Na3EuI6 (C2) was studied in r2SCAN+rVV10, where its occupation n_5d per Eu atom equals 1.7, its occupation n_4f per Eu atom equals 6.5, its occupied Eu 4f band center relative to the valence band maximum equals -0.91 eV, its occupation n_5p per I atom equals 5.5 and its occupied I 5p band center relative to the valence band maximum equals -1.12 eV.
Within r2SCAN+rVV10, Bi4IrBr2 (C2/m) is found to have an Ir 5d PDOS at E$_F$ (states/eV/Ir atom) of 0.050, a Bi 6s PDOS at E$_F$ (states/eV/Bi atom) of 0.001, a Bi 6p PDOS at E$_F$ (states/eV/Bi atom) of 0.090 and a Br 4p PDOS at E$_F$ (states/eV/Br atom) of 0.019.